rev-vdW-DF2 predicts that GeBi4Te7 [P-3m1] (+1.2% uniaxial strain along [11-20]) has a hole eff. mass (directional harmonic avg.) of 0.082 m_0, a ΔE vs. the undeformed cell of 0.707 meV per atom and a σ (uniaxial, tension positive) of 0.592 GPa.
optB88-vdW gives InGa3Te4 [P3m1] a hole eff. mass (directional harmonic avg.) of 0.130 m_0.
PBE+U gives tetragonal SrAl2ZrO6 [P4/mmm] a hole eff. mass (directional harmonic avg.) of 0.779 m_0.
r2SCAN predicts that cubic perovskite GeTiO3 (remark: doubtful) has a hole eff. mass (directional harmonic avg.) of 1.420 m_0.